DFT results

- Ni2Al3 (#164), I(i) diffusion, in its equilibrium configuration I kicks out a host Al atom and occupies its site: r2SCAN (remark: not checked against measurements; the lowest interstitial has a host atom off its site, which may take a high barrier to reach; in the undisturbed crystal it would dissolve less, bind to vacancies much more strongly and perhaps move faster; reaching this path from the most stable site may cost more) migration energy Em along [001] excluding zero-point energy 1.52 eV, [001] migration barrier ΔE_mig including zero-point vibrational energy (ZPVE) 1.51 eV
- amorphous Ga-Zn-O with Ga:Zn = 1:2, O atom (bonded to 1 Ga and 3 Zn; 1.97 Å from the defect) at an O vacancy (charge +2; the missing O was bonded to 1 Ga and 3 Zn; nearest metals Ga at 2.1 Å, Zn at 2.3 Å, Zn at 2.4 Å, Zn at 2.5 Å and Zn at 3.2 Å): LAK on r2SCAN geometries (remark: such values missed their lab check; a learned potential made the glass) nuclear quadrupole coupling constant C_Q of ¹⁷O -3.93 MHz
- amorphous In-Zn oxide (In:Zn = 1:2), In atom (bonded to 4 O and 1 H; to 5 O without the defect; 2.33 Å from the defect) at an O vacancy holding one H (charge +1; as H on metal; the missing O was bonded to 2 In and 1 Zn; nearest metals Zn at 1.8 Å, In at 2.0 Å, In at 2.3 Å, In at 3.2 Å and Zn at 3.5 Å): LAK on r2SCAN geometries (remark: such values missed their lab check, which had only other elements; a learned potential made the glass) indium-115 quadrupolar coupling C_Q 160 MHz
- amorphous Ga-Zn-O with Ga:Zn = 1:1, Ga atom (neighbours O at 1.86, 1.86, 1.88 and 2.04 Å; H at 1.77 Å; nearest metal Ga at 2.79 Å; 1.77 Å from the defect) at an O vacancy holding two H (charge +2; as one H on metal and a hydroxyl; the missing O was bonded to 2 Ga and 1 Zn; nearest metals Ga at 1.7 Å, Ga at 1.9 Å, Zn at 2.3 Å, Zn at 2.7 Å and Ga at 3.4 Å): r2SCAN (remark: such values missed their lab check; a learned potential made the glass) ⁷¹Ga QCC (C_Q) 13.2 MHz, quadrupolar asymmetry 0.84
- reactant complex of the gas-phase abstraction Zr(N(CH3)2)4 + CH3 → Zr(CH3NCH2)(N(CH3)2)3 + CH4, in the doublet electronic state: ωB97M-V//ωB97X-D3(BJ) (remark: not checked against measurements) H(298 K) − ΣH(free reactants, 298 K) -9.3 kJ/mol
- Ru/o-Hf0.5Zr0.5O2/Ru stack in short circuit ((111)-oriented Pca2_1 film, (0001)-oriented metal), 6 cation planes thick, ordered alloy, hcp Ru strained to fit the film, abrupt single-domain model, polarization counted from cubic fluorite, with Nb in place of the metal of the electrode's first plane at its top interface, polarized toward the top interface, at the interface that the polarization points away from: r2SCAN+rVV10 (remark: not checked against measurements; the film became distorted at an interface) film–electrode spacing, measured from the outermost cations to the first electrode plane 2.86 Å, buckling of the first electrode layer 0.15 Å, net charge of the nearer electrode half by Bader partitioning, normalised to interface area 1.17 e/nm², average Bader charge of the film's outermost O atoms -1.24 e, maximum vertical offset Δz of the film's O from its outermost cations (positive toward the electrode) 0.94 Å
- monoclinic zirconia (#14), La replacing Zr paired with an interstitial H atom, charge +1, spin 1/2, about C1 symmetry, nucleus: Zr with 7 O at 2.03 to 2.45 Å, 2.06 Å from the atom with the most spin: PBEsol on HSE06 geometries (remark: a lower, rearranged state exists; the isotropic part lacks core polarization) anisotropic component (A∥ − A_iso)/2 of the ⁹¹Zr hyperfine tensor 0.62 MHz
- glassy SiO_x at x = 1.75 (Si40O70 structural model), reaction Si-O + H2 → Si-H + H-O of one molecule with one Si-O bond, single site chosen for a low-energy product: bond length 1.63 Å, Si under attack with 4 O neighbors, departing O with 2 Si neighbors and a bond angle of 139°: PBE0-D3(BJ) on r2SCAN+rVV10 geometries (remark: the glass is a bond-switching model) calculated electronic gap of the cell at k = 0 before the gas molecule enters 6.37 eV, calculated Γ-point band gap of the supercell in the pre-reaction complex 6.37 eV, calculated zone-center band gap of the transition-state supercell 6.42 eV, calculated product-state energy gap of the cell at the Gamma point 6.42 eV
- B/RuAl(110) (single adatom, bare surface): rev-vdW-DF2 (remark: the same calculation in r2SCAN+rVV10 missed its lab check on barriers) adatom migration barrier for hopping in the most favourable direction 1.691 eV
- Hf_Ru substitutional defect in amorphous Ru80P20, mean value over the sites sampled: RPBE on r2SCAN geometries (remark: not checked against measurements; a learned potential made the glass; other atoms move most in some hops; some hops end in hardly any well; sites were chosen for an easy hop of the host's atom) jump barrier into an adjacent ruthenium vacancy 0.50 eV
- vitreous LaAlO3, reaction La-O + HCl → La-Cl + H-O of one molecule with one La-O bond, one La–O bond (2.5 Å, chosen for a low saddle-point energy), La under attack 6-fold coordinated by O, leaving O shared by 1 Al and 3 La at 91°, 111° and 141° to the bond: PBE0-D3(BJ) on r2SCAN+rVV10 geometries (remark: a learned potential made the glass) calculated electronic gap of the cell at k = 0 before the gas molecule enters 6.00 eV
- HfO2 (Pca21), La on Hf's site, charge 0, spin 1/2, about C1 symmetry, nucleus: Hf with 7 O at 2.04 to 2.25 Å, 3.13 Å from the atom with the most spin: HSE06 (remark: a lower, rearranged state exists; the electron may be partly the host's own) net spin within the atom's Voronoi cell -0.005 electrons, d contribution to the site's PAW-sphere spin magnetisation -0.004 electrons